| formula | system | theory | remark | relative energy with respect to the wurtzite phase [meV per formula unit] |
|---|---|---|---|---|
| zinc-blende-type AlN alloyed with In at a cation fraction of 4.17% | stress-free, one quasi-random Al46In2N48 cell | r2SCAN | not checked against measurements | 44.0 |
| zinc-blende-type Al<sub>0.83</sub>Sc<sub>0.17</sub>N alloyed with La at a cation fraction of 2.08% | stress-free, one quasi-random Al39Sc8LaN48 cell | PBEsol | not checked against measurements | 70.3 |